First-principles data

MgZnO2 (R-3m), +3% uniaxial strain along [11-20], other dimensions held
functional: DFT-LDA
strain energy per atom: 8.095 meV atom⁻¹
tension-positive uniaxial stress: 9.104 GPa

ordered W0.5Mo0.5S2, two-dimensional (2D) nanosheet, +1.5% in-plane biaxial strain
functional: CHGNet 0.3.0+D3(BJ) (machine-learned potential)
strain energy per atom: 5.961 meV atom⁻¹
mean in-plane 2D stress (positive = tensile): 2.086 N/m